{"formula": "B7P2N3Sb2", "sg": "R3m", "xc": "GAM", "ΔEf [eV atom⁻¹]": 0.54}
{"formula": "Sc2ZrIn", "sg": "Pmmm", "xc": "WC", "remark": "doubtful: it includes the strain energy of another functional's geometry", "ΔEf [eV atom⁻¹]": -0.24}
{"formula": "ordered Ba0.5Sr0.5Si2", "sg": "C2221", "xc": "GGA-PBEsol", "ΔEf [eV atom⁻¹]": -0.42}
{"formula": "MgCd2ZnO4", "sg": "Pm", "xc": "rMS-RPBEl", "remark": "doubtful: it includes the strain energy of another functional's geometry", "ΔEf [eV atom⁻¹]": -1.34}
{"formula": "PdGa2", "sg": "I4/mcm", "xc": "PET-MAD-S 1.6 (machine-learned potential)", "ΔEf [eV atom⁻¹]": -0.40}
{"formula": "NaPSe2", "sg": "R3m", "xc": "WC", "ΔEf [eV atom⁻¹]": -0.40}
{"formula": "ordered Cd0.8Zn0.2S0.2Se0.8", "sg": "R3m", "xc": "r2SCAN meta-GGA", "ΔEf [eV atom⁻¹]": -0.77}
{"formula": "H2BiSbS4", "sg": "Cm", "xc": "rVV10", "ΔEf [eV atom⁻¹]": -0.31}
{"formula": "CaPdAl6", "sg": "P4/mmm", "xc": "r2SCAN meta-GGA", "ΔEf [eV atom⁻¹]": -0.42}
{"formula": "Sc2RhNi", "sg": "P4/mmm", "xc": "r2SCAN-L", "ΔEf [eV atom⁻¹]": -0.74}
{"formula": "Ba3MgO4", "sg": "Pm-3m", "xc": "HSE06 hybrid DFT", "ΔEf [eV atom⁻¹]": -2.23}
{"formula": "alpha-NiS", "sg": "P63/mmc", "xc": "HSE06 hybrid DFT", "ΔEf [eV atom⁻¹]": -0.26, "lab value": "formation enthalpy -92.8 kJ/mol (NiAs type, 298 K)"}
{"formula": "Y3Au2Ge", "sg": "P4/mmm", "xc": "HSE06 hybrid DFT", "remark": "doubtful: it includes the strain energy of another functional's geometry", "ΔEf [eV atom⁻¹]": -0.83}
{"formula": "ordered Al0.75Ga0.25N", "sg": "P-4m2", "xc": "rev-vdW-DF2", "remark": "doubtful: it includes the strain energy of another functional's geometry", "ΔEf [eV atom⁻¹]": -1.31}
{"formula": "CdInAsS", "sg": "R3m", "xc": "PET-MAD-S 1.6 (machine-learned potential)", "ΔEf [eV atom⁻¹]": -0.58}
{"formula": "Rb2InBiCl6", "sg": "R3", "xc": "r2SCAN meta-GGA", "ΔEf [eV atom⁻¹]": -1.59}
{"formula": "VNb2TaC4", "sg": "Pmmm", "xc": "HSE06 hybrid DFT", "remark": "doubtful: it includes the strain energy of another functional's geometry", "ΔEf [eV atom⁻¹]": -0.63}
{"formula": "TlSnCl3", "sg": "R-3", "xc": "DFT-LDA", "ΔEf [eV atom⁻¹]": -1.11}
{"formula": "ordered HfTa0.5Nb0.5Ge", "sg": "Immm", "xc": "HSE06 hybrid DFT", "ΔEf [eV atom⁻¹]": -0.70}
{"formula": "Li2TeSeO6F2", "sg": "Cm", "xc": "DFT-LDA", "remark": "doubtful: it includes the strain energy of another functional's geometry", "ΔEf [eV atom⁻¹]": -1.51}
{"formula": "Co5NiAl2", "sg": "I4/mmm", "xc": "GGA-PBEsol", "ΔEf [eV atom⁻¹]": -0.22}
{"formula": "IrGe2", "sg": "Pnnm", "xc": "DFT-LDA", "ΔEf [eV atom⁻¹]": -0.27}
{"formula": "SnHgZn3S3Te2", "sg": "Cm", "xc": "vdW-DF-cx", "remark": "doubtful: it includes the strain energy of another functional's geometry", "ΔEf [eV atom⁻¹]": -0.40}
{"formula": "Ca3AlO", "sg": "Pm-3m", "xc": "DFT-LDA", "ΔEf [eV atom⁻¹]": -1.41}